First-principles data

With r2SCAN ΔSCF on r2SCAN+rVV10 geometries, we obtain for a surface Al atom (bonded to 3 N, and to F of the adsorbate; 0.2 Å above the adsorbate-free surface's top heavy atom) beside reacted MoF6 (split into F4Mo (on Al and N) and 2 × F (on Al)) on clean AlN(10-10) surface (θ = 1.08 nm⁻²) (remark: its lab check passed, but had no case like this; other products may be lower) a ΔBE(Al 2p3/2) vs. the substrate peak of -0.20 eV, an Al 2p3/2 CLS in the initial-state approximation, relative to the substrate peak of -0.62 eV and an Al 2p3/2 final-state shift vs. the substrate line of 0.42 eV. Calculations on an Al atom (bonded to O and 2 C, and to F of the surface) of intact adsorbed AlMe2(OiPr) on amorphous Al2O3 with 7.2 F per nm² (coverage 0.90 per nm²) with HSE06 ΔSCF on r2SCAN+rVV10 geometries (remark: not checked against measurements; one small patch, and a learned potential made the glass; the surface is metastable, as it has a lower form; a bond of the surface opens) yield a relative Al 2p3/2 binding energy (zero at Al bonded to O and 2 C in gas-phase Me2AlOiPr) of 0.42 eV.